Calculated properties

| formula | symmetry | case | theory | work function Φ [eV] |
|---|---|---|---|---|
| PrPt3Cu2 | P6/mmm | (20-21) surface | DFT (r2SCAN) | 4.18 |
| Hf<sub>2</sub>Ti<sub>3</sub>N<sub>4</sub>(10-13) surface | P-3m1, trigonal | - | r2SCAN+rVV10 | 2.98 |
| Ti<sub>2</sub>NbC<sub>3</sub>(203) surface | Pnma, orthorhombic | - | DFT (r2SCAN) | 3.91 |
| ordered Zr<sub>0.25</sub>Ti<sub>0.75</sub>(10-10) surface | P6<sub>3</sub>/mmc, hexagonal | - | DFT (PBEsol) | 3.81 |
| Mn<sub>3</sub>FeCo<sub>4</sub>(111) surface | P4/mmm, tetragonal | - | DFT (r2SCAN) | 4.36 |
| Ba<sub>12</sub>PtAu<sub>6</sub>(110) surface | Im-3, cubic | - | DFT (r2SCAN) | 2.48 |
| Nb<sub>3</sub>Mo(114) surface | P4/mmm, tetragonal | - | DFT (r2SCAN) | 3.76 |
| ThCoBC | P4/nmm | (001) surface, no spin | DFT (r2SCAN) | 3.14 |